Calculated properties

1. Si: silicon with 3 N added, in charge state −1, structure 6094b5: PBEsol E − E_start -3.97 eV
2. HfO2: monoclinic HfO2 with 2 C and 1 N added, and 1 O removed, in charge state +1, structure 159c12: PBEsol E − E_start 0.42 eV